Simulation summary

r²SCAN+rVV10 predicts that monoclinic Cl6 Cs2 Fe1 Mn1 [No. 12] has a formation enthalpy of -1.87 eV atom⁻¹.
DFT-PBE predicts that CePt2SiP [P4/nmm] has a formation enthalpy of -1.05 eV atom⁻¹.